DFT results

Compound & Space group & Case & Functional & Site-averaged iridium 4f7/2 XPS binding energy calculated with a core hole [eV] & ΔE$_{B}$ of Ir 4f7/2 (max − min over sites) [eV] \\
\hline
LiTiIr$_{2}$ & I4/mmm & element: Ir & r²SCAN, with a core hole & 59.77 & 0.16 \\